Calculations on F loss from AlF3* to give AlF2* and F* on the Al-terminated (110) facet of Al3Ta already carrying 8.6 C adatoms per nm² (1.4 nm² cell) with RPBE//rev-vdW-DF2 (remark: the layer has a lower arrangement that the search missed; the surface itself rearranges; counts from the reactant's rearranged layer; the top may be too high, as its layer is in a higher form than the reactant's; may include a further rebuilding of the surface; it binds differently on the clean surface) yield a ΔEa,app (covered − clean), with gas-phase reference states of -0.57 eV.

Calculations on the reaction Ru(Me-amd)2(CO)2* → Ru(Me-amd)(CO)2* + Me-amd* on Ru(0001) precovered with 5.0 CH3 per nm² (1.59 nm² cell, Me-amd: N,N'-dimethylacetamidinate) with rev-vdW-DF2 (remark: this method missed its lab check on clean surfaces' barriers; the clean surface was searched harder than the layer; DFT didn't follow the whole path; it binds differently on the clean surface) yield a ΔEa,app (covered − clean), with gas-phase reference states of 2.84 eV.

With RPBE//rev-vdW-DF2, we obtain for the SiH3N(CH3)2* → N(CH3)2* + SiH3* step on a mixed Co/Si-terminated CoSi(100) slab carrying 1.9 co-adsorbed Cp per nm² (1.56 nm² cell) (remark: the clean surface's cell may differ in width) a ΔEa,app (covered − clean), with gas-phase reference states of 0.39 eV.

Calculations on the reaction SiH2I2* → SiH2I* + I* on Si-terminated PtSi(011) (axes b < a < c) precovered with 3.8 CH3 per nm² (1.58 nm² cell) with optB88-vdW//rev-vdW-DF2 (remark: the same calculation in rev-vdW-DF2 missed its lab check on clean surfaces' barriers; it binds differently on the clean surface) yield a ΔEa,app (covered − clean), with gas-phase reference states of -0.01 eV.

With rev-vdW-DF2, we obtain for the reaction Mo((CH3)3CN)2(N(CH3)2)2* + O* → Mo((CH3)3CN)2(CH3NCH2)(N(CH3)2)* + OH* on Mo(321) precovered with 7.8 O per nm² (1.67 nm² cell) (remark: this method missed its lab check on clean surfaces' barriers; the layer rearranges into a higher form than its reference, and a lower one may exist; the clean surface's cell may differ in width; the clean surface's value is doubtful) a ΔEa,app (covered − clean), with gas-phase reference states of 3.18 eV.

With r2SCAN+rVV10//rev-vdW-DF2, we obtain for the dissociation of Si2Cl6* into SiCl2SiCl3* and Cl* on the Si-terminated (112) surface of tetragonal MoSi2 precovered with 16.9 Si/nm² (1.24 nm² cell) (remark: the same calculation in rev-vdW-DF2 missed its lab check on clean surfaces' barriers; the layer has a lower arrangement that the search missed; the surface itself rearranges; counts from the reactant's rearranged layer; DFT didn't follow the whole path; the clean surface's value is doubtful) a ΔEa,app (covered − clean), with gas-phase reference states of -0.29 eV.

Calculations on CH3CH(CH3)OH* → CH3CH(CH3)O* + H* on Ir(111) at a MeCp precoverage of 1.9 nm⁻² (1.61 nm² cell) with optB88-vdW//rev-vdW-DF2 (remark: the same calculation in rev-vdW-DF2 missed its lab check on clean surfaces' barriers; it binds differently on the clean surface; the clean surface's cell may differ in width) yield a ΔEa,app (covered − clean), with gas-phase reference states of 0.02 eV.

Calculations on the reaction Rh(CH2CHCHCH2)(Cp)* + O* → Rh(CH2CHCHCH)(Cp)* + OH* on Rh(111) precovered with 10.2 O per nm² (1.57 nm² cell) with RPBE//rev-vdW-DF2 (remark: only an estimate, as no saddle converged; the clean surface's cell may differ in width; it binds differently on the clean surface; the top lies below the separated reactants or products) yield a ΔEa,app (covered − clean), with gas-phase reference states of 0.97 eV.